compound; symmetry; method; result
TiMnCoSi; F4̄3m; r²SCAN; static ε_r 53.0
monoclinic GeAs; -; HSE06+SOC; "intrinsic carrier density at 600 K 4.2e+15 per cm³; intrinsic carrier density at 900 K 2.2e+17 per cm³"